First-principles data

Crystal & Space group & System & Functional & Result \\
\hline
tetragonal CoMnYB₂ & I4̄m2 & - & r2SCAN with spin–orbit coupling & orbital magnetic moment of manganese with spins along c 0.018 μB; Mn orbital magnetic moment (spin quantization axis along a) 0.010 μB \\
monoclinic AuPdBa₃ & C2/m & gold-197 Mössbauer spectra & DFT-r2SCAN & nuclear quadrupole splitting of Au -0.66 mm/s; electric field gradient Vzz at Au -6.21 ×10²¹ V/m²; Au quadrupolar asymmetry parameter ηQ 0.21 \\
monoclinic KLiPO₃F·H₂O & P2₁/c & at 300 K & DFT-r2SCAN & κL along a in a single 100 nm grain 1.2 W/m·K \\
orthorhombic PdRhNiSc & Pmmm & - & r2SCAN with spin–orbit coupling & Rh orbital magnetic moment (spin quantization axis along a) 0.033 μB; Pd orbital magnetic moment (spin quantization axis along a) 0.012 μB \\
trigonal InFeF₆ & P3̄1c & - & r2SCAN with spin–orbit coupling & orbital magnetic moment of iron with spins along c 0.010 μB; m_orb(Fe) for M ∥ [1 1̄ 0] 0.011 μB \\
Ca8Rh3Au2 & Cmmm & 197Au Mössbauer spectrum & DFT-r2SCAN & nuclear quadrupole splitting of Au -0.45 mm/s; electric field gradient Vzz at Au -4.24 ×10²¹ V/m²; Au quadrupolar asymmetry parameter ηQ 0.04 \\
Ti5WMn6 & Cmmm & - & r2SCAN with spin–orbit coupling & magnetic anisotropy constant K 0.16 MJ/m³; E_MAE 0.026 meV per magnetic atom; magnetocrystalline anisotropy field μ₀H_A 1.8 T \\
monoclinic VFeTlS₃ & P2₁/m & - & DFT-HSE06 & computed band-gap energy 1.26 eV \\